Calculated properties

| crystal | symmetry | method | V/N [Å³ per atom] |
|---|---|---|---|
| V6RuCo | Pm-3 | hybrid DFT (HSE06) | 12.6 |